At the r2SCAN level, an O atom (bonded to 2 Ga and 1 Zn; 2.69 Å from the defect) at interstitial H (charge +1; as a hydroxyl; nearest metals Ga at 2.4 Å, Ga at 2.5 Å, Ga at 2.9 Å, Ga at 3.0 Å and Ga at 3.0 Å) in amorphous Ga-Zn-O with Ga:Zn = 5:1 (remark: such values missed their lab check; a learned potential made the glass) shows a C_Q (e²qQ/h) of ¹⁷O of 5.41 MHz and an EFG asymmetry parameter η of 0.21.

According to LAK on r²SCAN geometries, an O atom (bonded to 1 In and 2 Ga; 1.81 Å from the defect) at interstitial H (charge -1; as a hydroxyl; nearest metals Ga at 2.5 Å, Ga at 2.5 Å, Ga at 2.7 Å, Ga at 2.9 Å and Zn at 2.9 Å) in amorphous In-Ga-Zn-O (In:Ga:Zn = 1:4:1) (remark: such values missed their lab check; a learned potential made the glass; metals trap two of the electrons, and in HSE06 such forms are almost never as stable as charge +1; includes a lasting rearrangement of the glass) has a C_Q (e²qQ/h) of ¹⁷O of 3.97 MHz.

At the LAK on r²SCAN geometries level, an O atom (bonded to 1 Ga and 2 Zn; 3.41 Å from the defect) at interstitial H (charge +1; as a hydroxyl; nearest metals Zn at 2.2 Å, Zn at 2.5 Å, Ga at 2.7 Å, Zn at 2.7 Å and Ga at 2.8 Å) in amorphous Ga-Zn oxide (Ga:Zn = 1:1) (remark: such values missed their lab check; a learned potential made the glass; includes a lasting rearrangement of the glass) shows a C_Q (e²qQ/h) of ¹⁷O of 4.21 MHz.

At the LAK on r²SCAN geometries level, an O atom (bonded to 1 In, 1 Ga and 1 Zn; 3.24 Å from the defect) at an O vacancy (charge 0; the missing O was bonded to 1 In and 2 Ga; nearest metals Ga at 1.6 Å, In at 1.9 Å, Ga at 2.4 Å, Zn at 2.8 Å and In at 3.6 Å) in amorphous In-Ga-Zn-O (In:Ga:Zn = 1:2:1) (remark: such values missed their lab check; a learned potential made the glass) shows a C_Q (e²qQ/h) of ¹⁷O of 6.01 MHz.

At the LAK on r²SCAN geometries level, an O atom (bonded to 1 In and 3 Zn; 3.56 Å from the defect) at interstitial H (charge -1; as a hydroxyl; nearest metals Ga at 2.4 Å, In at 2.6 Å, In at 2.7 Å, In at 2.7 Å and In at 3.2 Å) in amorphous In-Ga-Zn-O (In:Ga:Zn = 10:1:1) (remark: such values missed their lab check; a learned potential made the glass; metals trap two of the electrons, and in HSE06 such forms are almost never as stable as charge +1; includes a lasting rearrangement of the glass) shows a C_Q (e²qQ/h) of ¹⁷O of 1.97 MHz.

According to HSE06 on r²SCAN geometries, an O atom (bonded to 2 In and 1 Ga; 3.09 Å from the defect) at an O vacancy holding two H (charge +2; as one H on metal and a hydroxyl; the missing O was bonded to 3 Ga; nearest metals Ga at 1.9 Å, Ga at 1.9 Å, Ga at 3.1 Å, Ga at 3.8 Å and Ga at 3.9 Å) in amorphous In-Ga oxide (In:Ga = 1:5) (remark: such values missed their lab check; a learned potential made the glass) has a C_Q (e²qQ/h) of ¹⁷O of 5.45 MHz.

According to HSE06 on r²SCAN geometries, an O atom (bonded to 1 In and 2 Ga; 3.84 Å from the defect) (the higher in coupling of 2 such) at an O vacancy (charge +2; the missing O was bonded to 1 In and 2 Ga; nearest metals Ga at 2.0 Å, Ga at 2.1 Å, In at 2.2 Å, Ga at 3.3 Å and Ga at 3.5 Å) in amorphous In-Ga-O with In:Ga = 1:2 (remark: such values missed their lab check; a learned potential made the glass) has a C_Q (e²qQ/h) of ¹⁷O of 4.31 MHz.

According to HSE06 on r²SCAN geometries, an O atom (bonded to 2 In and 1 Ga; 2.86 Å from the defect) at interstitial H (charge -1; as H on metal; nearest metals Zn at 1.6 Å, In at 1.9 Å, Ga at 2.8 Å, In at 2.9 Å and Ga at 3.0 Å) in amorphous In-Ga-Zn-O (In:Ga:Zn = 4:1:1) (remark: such values missed their lab check; a learned potential made the glass; usually not the lowest form at this charge; includes a lasting rearrangement of the glass) has a C_Q (e²qQ/h) of ¹⁷O of 3.72 MHz.

According to HSE06 on r²SCAN geometries, an O atom (bonded to 2 In and 2 Ga at 1.89 to 2.47 Å) in amorphous In-Ga-Zn-O (In:Ga:Zn = 3:2:1) (defect-free, quenched sample 8) (remark: such values missed their lab check; a learned potential made the glass) has a C_Q (e²qQ/h) of ¹⁷O of 4.09 MHz.

According to LAK on r²SCAN geometries, an O atom (neighbours Ga at 1.84 Å (which has 4 O), Zn at 1.94 Å (3 O), In at 2.19 Å (5 O), In at 2.50 Å (5 O); H at 2.25 Å; 2.25 Å from the defect) at an O vacancy holding one H (charge -1; as H on metal; the missing O was bonded to 2 In and 1 Zn; nearest metals In at 1.8 Å, In at 1.9 Å, Zn at 2.2 Å, Ga at 3.3 Å and Zn at 3.5 Å) in amorphous InGaZnO4 generated with a cooling rate of 3 K/ps (remark: such values missed their lab check; a learned potential made the glass; it may ionize in a larger cell; metals trap two of the electrons, and in HSE06 such forms are almost never as stable as charge +1) has a C_Q (e²qQ/h) of ¹⁷O of 1.99 MHz and an EFG asymmetry parameter η of 0.89.

According to r2SCAN, an O atom (bonded to 4 In; 2.42 Å from the defect) at interstitial H (charge -1; as H on metal; nearest metals In at 1.8 Å, In at 2.1 Å, In at 2.4 Å, Zn at 3.0 Å and Zn at 3.1 Å) in amorphous In-Zn-O with In:Zn = 2:1 (remark: such values missed their lab check; a learned potential made the glass; usually not the lowest form at this charge) has a C_Q (e²qQ/h) of ¹⁷O of 2.52 MHz and an EFG asymmetry parameter η of 0.34.

According to r2SCAN, an O atom (bonded to 3 In and 1 Ga at 2.08 to 2.25 Å) in amorphous In-Ga-O with In:Ga = 2:1 (defect-free, quenched sample 3) (remark: such values missed their lab check; a learned potential made the glass) has a C_Q (e²qQ/h) of ¹⁷O of 1.55 MHz and an EFG asymmetry parameter η of 0.61.

At the r2SCAN level, an O atom (bonded to 2 In and 2 Zn; 3.46 Å from the defect) at interstitial H (charge +1; as a hydroxyl; nearest metals Zn at 2.3 Å, Zn at 2.4 Å, Zn at 2.6 Å, Zn at 2.6 Å and Zn at 2.6 Å) in amorphous In-Zn-O with In:Zn = 1:2 (remark: such values missed their lab check; a learned potential made the glass; the sign means little, as η is near 1) shows a C_Q (e²qQ/h) of ¹⁷O of -2.06 MHz and an EFG asymmetry parameter η of 0.96.

According to HSE06 on r²SCAN geometries, an O atom (bonded to 4 In; 3.24 Å from the defect) at an O vacancy (charge +2; the missing O was bonded to 3 In; nearest metals In at 2.7 Å, In at 2.7 Å, Ga at 2.8 Å, In at 2.9 Å and In at 3.2 Å) in amorphous In-Ga-O with In:Ga = 1:1 (remark: such values missed their lab check; a learned potential made the glass) has a C_Q (e²qQ/h) of ¹⁷O of -2.30 MHz.

At the HSE06 on r²SCAN geometries level, an O atom (bonded to 1 Ga and 3 Zn at 1.85 to 2.10 Å) (the highest in coupling of 3 such) in amorphous Ga-Zn-O with Ga:Zn = 1:2 (defect-free, quenched sample 7) (remark: such values missed their lab check; a learned potential made the glass) shows a C_Q (e²qQ/h) of ¹⁷O of 2.99 MHz.

According to HSE06 on r²SCAN geometries, an O atom (bonded to 1 In and 3 Zn at 1.97 to 2.24 Å) in amorphous In-Ga-Zn-O (In:Ga:Zn = 5:1:3) (defect-free, quenched sample 5) (remark: such values missed their lab check; a learned potential made the glass) has a C_Q (e²qQ/h) of ¹⁷O of 2.92 MHz.

At the r2SCAN level, an O atom (bonded to 3 In and 1 Ga; 3.08 Å from the defect) at an O vacancy holding two H (charge +2; as one H on metal and a hydroxyl; the missing O was bonded to 1 In and 2 Zn; nearest metals Zn at 1.9 Å, Zn at 2.0 Å, In at 2.1 Å, In at 3.3 Å and Ga at 3.4 Å) in amorphous In-Ga-Zn oxide (In:Ga:Zn = 3:1:2) (remark: such values missed their lab check; a learned potential made the glass) shows a C_Q (e²qQ/h) of ¹⁷O of 3.46 MHz and an EFG asymmetry parameter η of 0.38.

According to r2SCAN, an O atom (bonded to 2 Ga and 1 Zn at 1.83 to 1.95 Å) (the 3rd highest in coupling of 4 such) in amorphous Ga-Zn-O with Ga:Zn = 2:1 (defect-free, quenched sample 6) (remark: such values missed their lab check; a learned potential made the glass) has a C_Q (e²qQ/h) of ¹⁷O of 5.27 MHz and an EFG asymmetry parameter η of 0.62.

According to LAK on r²SCAN geometries, an O atom (bonded to 2 Ga and 1 Zn; 3.97 Å from the defect) at an O vacancy (charge 0; the missing O was bonded to 3 Zn; nearest metals Zn at 1.6 Å, Zn at 1.7 Å, Zn at 2.1 Å, Zn at 3.0 Å and Zn at 3.0 Å) in amorphous In-Ga-Zn oxide (In:Ga:Zn = 1:1:4) (remark: such values missed their lab check; a learned potential made the glass) has a C_Q (e²qQ/h) of ¹⁷O of 4.01 MHz.

At the HSE06 on r²SCAN geometries level, an O atom (bonded to 3 In and 1 Zn; 3.70 Å from the defect) at an O vacancy holding one H (charge +1; as H on metal; the missing O was bonded to 3 In and 1 Ga; nearest metals In at 2.3 Å, In at 2.4 Å, Ga at 2.4 Å, In at 2.5 Å and Ga at 2.8 Å) in amorphous In-Ga-Zn-O (In:Ga:Zn = 2:3:1) (remark: such values missed their lab check; a learned potential made the glass) shows a C_Q (e²qQ/h) of ¹⁷O of -1.49 MHz.

At the LAK on r²SCAN geometries level, an O atom (bonded to 2 Ga and 1 Zn; 1.87 Å from the defect) at an O vacancy holding two H (charge +2; as one H on metal and a hydroxyl; the missing O was bonded to 1 Ga and 3 Zn; nearest metals Ga at 1.6 Å, Zn at 2.1 Å, Zn at 2.1 Å, Zn at 2.6 Å and In at 3.4 Å) in amorphous In-Ga-Zn-O (In:Ga:Zn = 1:3:6) (remark: such values missed their lab check; a learned potential made the glass) shows a C_Q (e²qQ/h) of ¹⁷O of 3.51 MHz.

According to r2SCAN, an O atom (bonded to 3 In and 1 Zn at 1.98 to 2.21 Å) in amorphous In-Ga-Zn-O (In:Ga:Zn = 1:3:2) (defect-free, quenched sample 6) (remark: such values missed their lab check; a learned potential made the glass; the sign means little, as η is near 1) has a C_Q (e²qQ/h) of ¹⁷O of 2.23 MHz and an EFG asymmetry parameter η of 0.90.

According to r2SCAN, an O atom (bonded to 2 In and 2 Zn; 2.99 Å from the defect) at an O vacancy holding one H (charge -1; as H on metal; the missing O was bonded to 1 In and 3 Zn; nearest metals Zn at 2.2 Å, Zn at 2.2 Å, Zn at 2.2 Å, In at 2.3 Å and Zn at 2.7 Å) in amorphous In-Zn oxide (In:Zn = 1:1) (remark: such values missed their lab check; a learned potential made the glass; it may ionize in a larger cell; metals trap two of the electrons, and in HSE06 such forms are almost never as stable as charge +1) has a C_Q (e²qQ/h) of ¹⁷O of 0.87 MHz and an EFG asymmetry parameter η of 0.78.

According to r2SCAN, an O atom (bonded to 1 Ga and 3 Zn at 1.89 to 2.08 Å) in amorphous Ga-Zn-O with Ga:Zn = 1:5 (defect-free, quenched sample 6) (remark: such values missed their lab check; a learned potential made the glass) has a C_Q (e²qQ/h) of ¹⁷O of 2.05 MHz and an EFG asymmetry parameter η of 0.56.

According to LAK on r²SCAN geometries, an O atom (bonded to 3 In; 3.82 Å from the defect) at an O vacancy (charge 0; the missing O was bonded to 1 In and 2 Ga; nearest metals In at 1.6 Å, Ga at 1.7 Å, Ga at 2.2 Å, Zn at 3.4 Å and Zn at 3.5 Å) in amorphous In-Ga-Zn-O (In:Ga:Zn = 2:1:1) (remark: such values missed their lab check; a learned potential made the glass) has a C_Q (e²qQ/h) of ¹⁷O of 4.04 MHz.

At the HSE06 on r²SCAN geometries level, an O atom (bonded to 1 Ga and 2 Zn; to 1 In, 1 Ga and 2 Zn without the defect; 3.07 Å from the defect) at two interstitial H from a split H2 (charge 0; as one H on metal and a hydroxyl; the metals nearest to either H are Zn at 1.7 Å, Zn at 1.8 Å, Zn at 2.2 Å, In at 2.6 Å and In at 2.8 Å) in amorphous In-Ga-Zn oxide (In:Ga:Zn = 2:1:3) (remark: such values missed their lab check; a learned potential made the glass) shows a C_Q (e²qQ/h) of ¹⁷O of 2.02 MHz.

At the HSE06 on r²SCAN geometries level, an O atom (bonded to 3 Ga; 3.89 Å from the defect) at an O vacancy holding one H (charge -1; as H on metal; the missing O was bonded to 3 Ga; nearest metals Ga at 1.5 Å, Ga at 1.7 Å, Ga at 2.0 Å, Ga at 3.1 Å and Ga at 3.3 Å) in amorphous form of Ga2O3 (remark: such values missed their lab check; a learned potential made the glass; metals trap two of the electrons) shows a C_Q (e²qQ/h) of ¹⁷O of 6.45 MHz.

At the r2SCAN level, an O atom (bonded to 3 In and 1 Zn; 3.48 Å from the defect) at an O vacancy holding one H (charge -1; as H on metal; the missing O was bonded to 1 In, 1 Ga and 2 Zn; nearest metals In at 2.0 Å, Zn at 2.0 Å, Zn at 2.1 Å, Ga at 2.2 Å and Zn at 3.4 Å) in amorphous In-Ga-Zn-O (In:Ga:Zn = 1:1:2) (remark: such values missed their lab check; a learned potential made the glass; metals trap two of the electrons, and in HSE06 such forms are almost never as stable as charge +1) shows a C_Q (e²qQ/h) of ¹⁷O of 1.21 MHz and an EFG asymmetry parameter η of 0.39.

At the HSE06 on r²SCAN geometries level, an O atom (bonded to 3 In; to 3 In and 1 Ga without the defect; 2.95 Å from the defect) at an O vacancy holding one H (charge +1; as H on metal; the missing O was bonded to 4 In; nearest metals In at 2.2 Å, In at 2.4 Å, In at 2.6 Å, In at 2.7 Å and Ga at 2.9 Å) in amorphous In-Ga-O with In:Ga = 3:1 (remark: such values missed their lab check; a learned potential made the glass) shows a C_Q (e²qQ/h) of ¹⁷O of -3.42 MHz.

According to r2SCAN, an O atom (bonded to 4 Zn; 3.44 Å from the defect) at interstitial H (charge -1; as a hydroxyl; nearest metals Zn at 2.4 Å, Zn at 2.5 Å, Zn at 2.7 Å, Zn at 2.8 Å and Zn at 2.8 Å) in amorphous In-Zn-O with In:Zn = 1:5 (remark: such values missed their lab check; a learned potential made the glass; it may ionize in a larger cell; metals trap two of the electrons, and in HSE06 such forms are almost never as stable as charge +1) has a C_Q (e²qQ/h) of ¹⁷O of -1.41 MHz and an EFG asymmetry parameter η of 0.65.

At the HSE06 on r²SCAN geometries level, an O atom (bonded to 2 In, 1 Ga and 1 Zn; 3.19 Å from the defect) at an O vacancy holding one H (charge +1; as H on metal; the missing O was bonded to 1 In and 2 Ga; nearest metals Ga at 1.9 Å, Ga at 2.2 Å, In at 2.8 Å, In at 3.4 Å and In at 3.5 Å) in amorphous In-Ga-Zn-O (In:Ga:Zn = 3:1:1) (remark: such values missed their lab check; a learned potential made the glass) shows a C_Q (e²qQ/h) of ¹⁷O of 3.47 MHz.